Calculated properties

At the r²SCAN level, a Ga atom (bonded to 4 O; 2.33 Å from the defect) at interstitial H (charge -1; as a hydroxyl; nearest metals Ga at 2.3 Å, In at 2.6 Å, Zn at 3.0 Å, Ga at 3.1 Å and In at 3.1 Å) in InGaZnO4 (amorphous, low density, 4.75 g/cm³) (remark: such values missed their lab check; a learned potential made the glass; metals trap two of the electrons, and in HSE06 such forms are almost never as stable as charge +1) shows a ⁷¹Ga quadrupolar coupling constant C_Q of 7.1 MHz and an asymmetry parameter of the nuclear quadrupole interaction of 0.61.

At the HSE06 on r2SCAN+rVV10 geometries level, a polar o-phase (Pca21) HfO2 (100) film with 6 layers of metal ions and vacuum on both sides (peroxide-type oxygen adsorption on both sides, 1 O per side per 25 Å² cell, polar c-axis) (remark: not checked against measurements; the k-mesh can miss a band edge) shows a two-surface average ionization energy (IE) of 8.32 eV, an electron affinity averaged over both surfaces of 2.45 eV and a calculated band-gap energy (counting any surface states) of 5.9 eV.